crystal & case & functional & remark & result \\
\hline
amorphous Si3N4 with 4.3 NH2 and 4.3 NH per nm² & reaction N-H* + Hf(NMe2)4 → N-Hf(NMe2)3* + HNMe2 (Hf(NMe2)4 = tetrakis(dimethylamido)hafnium) at a full inhibitor layer of hexafluoroacetylacetone (enol) (bound by Hhfac + NH2* → C5HO2F6* + NH3; 1.7 per nm²), 1.16 nm² cell & HSE06-D3(BJ)//r2SCAN+rVV10 & not checked against measurements; its edge-sharing tetrahedra may be unusually reactive; one patch of a glass that a learned potential made; the slab has a lower form & transition-state energy relative to the separated reactants 1.60 eV; surface reaction barrier starting from the adsorbed state 2.19 eV; change in transition-state energy due to the inhibitor (inhibited − uninhibited, most favorable site on each) 2.53 eV; ΔE, separated reactants → separated products 1.78 eV \\
amorphous Al2O3 surface with an OH density of 7.2 nm⁻² & reaction [C4H10O3P]* + Mo(CO)6 → [C4H10O3P]Mo(CO)5* + CO at a full inhibitor layer of butylphosphonic acid (bound by BuPO3H2 + OH* → PC4H10O3* + H2O; 5.4 per nm²), surface cell area 1.11 nm² & optB88-vdW//r2SCAN+rVV10 & not checked against measurements; a higher saddle may lie on the way; from a constrained structure, not a true saddle; one patch of a glass that a learned potential made; the constraint may raise the top; the reference layer relaxed to a lower form; the slab has a lower form & transition-state energy relative to the separated reactants 1.64 eV; surface reaction barrier starting from the adsorbed state 2.28 eV \\
SiOCH, modeled as methylated amorphous SiO2 with 2.8 Si-CH3 and 1.4 OH per nm² & reaction Ru(tmm)(CO)3 → Ru(tmm)(CO)2* + CO (Ru(tmm)(CO)3 = tricarbonyl(trimethylenemethane)ruthenium) at a full inhibitor layer of butyltrihydroxysilane (bound by Si(nBu)(OH)3 → SiC4H11O3* + H*; 2.8 per nm²), surface cell area 1.45 nm² & optB88-vdW//r2SCAN+rVV10 & not checked against measurements; a surface atom is drawn up, over an unknown barrier; an unconfirmed saddle; one patch of a glass that a learned potential made; the slab may have a lower form & transition-state energy relative to the separated reactants 1.22 eV; surface reaction barrier starting from the adsorbed state 2.04 eV; change in transition-state energy due to the inhibitor (inhibited − uninhibited, most favorable site on each) 0.27 eV \\
amorphous Si30B8O72 (borosilicate glass, 4 B : 15 Si) & reaction B-O + HF → B-F + H-O of one molecule with one B-O bond, one reaction site chosen for a low transition state: 1.37 Å bond, attacked B 3-fold coordinated by O, leaving O linked to 1 B and 1 Si at 125° from the bond & r2SCAN+rVV10 & barely checked against measurements; the glass is a bond-switching model; probably about 0.2 eV too low, to judge by coupled cluster on molecules; the attacked bond doesn't fully break & transition state energy E_TS (referenced to the free gas and pristine glass) 0.38 eV; reaction barrier measured from the molecule's most stable state beside the bond 0.86 eV \\
hydrogenated amorphous silicon carbon nitride (SiCN:H) with 39 at.% H (model composition Si36N22C28H54) & reaction Si-CH3 + NH3 → Si-NH2 + CH4 of one molecule with one Si-CH3 bond, lowest value found among bonds of this type & r2SCAN+rVV10 & barely checked against measurements; the glass is a bond-switching model; probably about 0.2 eV too low, to judge by coupled cluster on molecules & transition state energy E_TS (referenced to the free gas and pristine glass) 1.52 eV \\
amorphous TiO2 surface with an OH density of 4.1 nm⁻² & reaction O-H* + MoCl5 → O-MoCl4* + HCl at a full inhibitor layer of 3-hexyne (bound by hexyne + H* → C6H11*; 2.7 per nm²), surface cell area 1.46 nm² & rev-vdW-DF2//r2SCAN+rVV10 & not checked against measurements; from a constrained structure, not a true saddle; one patch of a glass that a learned potential made & transition-state energy relative to the separated reactants 0.14 eV; surface reaction barrier starting from the adsorbed state 0.80 eV; change in transition-state energy due to the inhibitor (inhibited − uninhibited, most favorable site on each) 0.85 eV \\
bare Mo(110) & reaction MoO2Cl2 → MoOCl2* + O* at a full inhibitor layer of butanal (bound by butanal → C4H7O* + ½ H2; 5.9 per nm²), 1.54 nm² cell & rev-vdW-DF2//r2SCAN+rVV10 & not checked against measurements; from a constrained structure, not a true saddle; the top may be a constrained point on the way into the layer & transition-state energy relative to the separated reactants 0.76 eV; change in transition-state energy due to the inhibitor (inhibited − uninhibited, most favorable site on each) 5.41 eV \\
amorphous HfO2 surface with an OH density of 6.7 nm⁻² & reaction Hf(NEtMe)4 → HfC12H32N4(H)* (in which the surface's O-H bond parts, with what it took from the surface in brackets; Hf(NEtMe)4 = tetrakis(ethylmethylamido)hafnium) at a full inhibitor layer of (dimethylamino)trimethylsilane (bound by SiMe3(NMe2) + H* → SiC3H9* + C2H7N; 2.5 per nm²), less one molecule per cell,, surface cell area 1.19 nm² & r2SCAN+rVV10 & not checked against measurements; one patch of a glass that a learned potential made & transition-state energy relative to the separated reactants -0.47 eV; change in transition-state energy due to the inhibitor (inhibited − uninhibited, most favorable site on each) 1.14 eV \\
bare (0001) face of ruthenium & reaction RuCp2 → C10H9Ru* + H* (by C-H scission; RuCp2 = bis(cyclopentadienyl)ruthenium) at a full inhibitor layer of butylphosphonic acid (bound by BuPO3H2 → PC4H10O3* + ½ H2; 5.7 per nm²), less one molecule per cell,, surface cell area 1.57 nm² & rev-vdW-DF2//r2SCAN+rVV10 & not checked against measurements; an unconfirmed saddle; the reference layer relaxed to a lower form; the top may be a constrained point on the way into the layer & transition-state energy relative to the separated reactants 1.66 eV; surface reaction barrier starting from the adsorbed state 2.10 eV; change in transition-state energy due to the inhibitor (inhibited − uninhibited, most favorable site on each) 3.38 eV \\
porous organosilicate glass (SiCOH) with two methyl groups to three Si (modelled as Si27C18O45H54) & reaction Si-O + HBr → Si-Br + H-O of one molecule with one Si-O bond, at one 1.61 Å bond picked as typical, with the attacked Si bonded to 4 O, and the leaving O to 2 Si at an angle of 143° to the bond & r2SCAN on r2SCAN+rVV10 geometries & barely checked against measurements; the glass is a bond-switching model; probably about 0.2 eV too low, to judge by coupled cluster on molecules; the highest of 2 saddles & transition state energy E_TS (referenced to the free gas and pristine glass) 1.50 eV; reaction barrier measured from the molecule's most stable state beside the bond 1.68 eV \\
bare (110) face of tungsten & reaction [C4H11O3P]* + Ru(tmm)(CO)3 → [C4H11O3P]Ru(tmm)(CO)2* + CO (Ru(tmm)(CO)3 = tricarbonyl(trimethylenemethane)ruthenium) at a full inhibitor layer of butylphosphonic acid (bound by BuPO3H2 → PC4H10O3* + ½ H2; 5.4 per nm²), surface cell area 1.48 nm² & r2SCAN+rVV10 & not checked against measurements; from a constrained structure, not a true saddle & transition-state energy relative to the separated reactants 6.18 eV; surface reaction barrier starting from the adsorbed state 6.66 eV \\
amorphous fluorinated silicon oxide (SiOF) with 7 at.% fluorine (simulation cell Si36F8O68) & reaction Si-F + HCl → Si-Cl + HF of one molecule with one Si-F bond, one 1.58 Å bond selected for low TS energy, d(Si–F) = 1.58 Å and d(Si–O) = 1.60, 1.61, 1.61 Å at the attacked Si, leaving F bonded to 1 Si & rev-vdW-DF2 on r2SCAN+rVV10 geometries & barely checked against measurements; the glass is a bond-switching model; probably about 0.2 eV too low, to judge by coupled cluster on molecules & transition state energy E_TS (referenced to the free gas and pristine glass) 1.34 eV; reaction barrier measured from the molecule's most stable state beside the bond 1.54 eV \\